Within r2SCAN+rVV10, MgSb2Se4 in Fd-3m is found to have a volume of 28 Å3/atom.